DFT results

Crystal & Space group & Case & Method & Average surface stress (f$_{xx}$ + f$_{yy}$)/2 (positive in tension) [N/m] \\
\hline
Mg6GaGe2 & Immm & (013) surface, ending in 3 Mg over GaGe2 & r²SCAN & 0.8 \\